First-principles data

Formula, Case, Functional, Remark, W 4f7/2 core-level binding energy relative to E_F (calibrated against one experimental peak) [eV], W 4f7/2 BE shift from the substrate signal [eV]
bare W(110) slab, "surface W atom (bonded to 10 W, and to N of the adsorbate; 0.2 Å above the adsorbate-free surface's top heavy atom; one of 3 alike) beside intact adsorbed Hf(NEtMe)4, coverage 0.67 per nm²", PBEsol ΔSCF on r²SCAN+rVV10 geometries, "its lab check passed, but had no case like this", 31.30, -0.10